{"compound": "TiSi2 (titanium disilicide)", "space_group": "Fddd, No. 70", "system": "one Br atom captured by the Si monovacancy, Br next to 5 Ti and 9 Si", "method": "RPBE on rescaled r2SCAN geometries", "remark": "not checked against measurements", "binding energy Eb between the vacancy and the Br interstitial (zero-point vibrations omitted, positive if binding is favourable) [eV]": 4.62, "vacancy trap binding energy for the bromine interstitial (attraction positive, r2SCAN ZPVE included) [eV]": 4.62}